orthorhombic dimanganese boride (#70), (013) surface / DFT (r2SCAN) / work function: 4.58 eV
tetragonal InBaGeF (#129), (102) surface / r2SCAN+rVV10 / work function: 3.21 eV
orthorhombic HfGe (#63), (111) surface / DFT (r2SCAN) / work function: 4.19 eV
AcNi2Sb2 (P4/nmm), (103) surface, no spin / DFT (r2SCAN) / work function: 3.82 eV
tetragonal Al2GaV (#119), (112) surface / r2SCAN+rVV10 / work function: 4.37 eV
trigonal Al2Ag5O4 (#164), (0001) surface / DFT (r2SCAN) / work function: 4.44 eV
cubic WTaK2O6 (#225), (110) surface / DFT (r2SCAN) / work function: 3.64 eV
tetragonal Hg2Pd5Y (#139), (116) surface / DFT (LDA) / work function: 4.64 eV